r2SCAN meta-GGA gives an In atom (neighbours O at 2.02, 2.07, 2.14, 2.18 and 2.28 Å; nearest metal Zn at 3.03 Å; 2.74 Å from the defect) at an O vacancy holding one H (charge 0; as H on metal; the missing O was bonded to 2 In and 1 Ga; nearest metals Ga at 2.1 Å, Ga at 2.3 Å, In at 2.5 Å, In at 2.7 Å and In at 3.4 Å) in InGaZnO4 (amorphous) (remark: a learned potential made the glass; it may ionize in a larger cell; this form is never the stable one in HSE06) a net s spin on the atom (in its PAW sphere) of 0.007 electrons, a net p spin on the atom (in its PAW sphere) of 0.003 electrons and a net d spin on the atom (in its PAW sphere) of 0.001 electrons.